First-principles data

With HISS, we obtain for BaSr$_{2}$I$_{6}$ (R$\bar{3}$m) a computed bandgap energy of 4.66 eV.
Calculations on Na$_{2}$LaBiTeS$_{3}$ (Pm) (under uniaxial strain of +1% in the [001] direction) with r²SCAN0 yield a computed minimum direct band gap of 3.528 eV.